DFT results

crystal; method; remark; thermochemical onset at 0 K [eV]
gas-phase dissociative electron attachment e⁻ + GeMe3(OSiMe3) → GeMe3 + OSiMe3⁻; r2SCAN-D4//ωB97X-D3(BJ); not checked against measurements; 1.77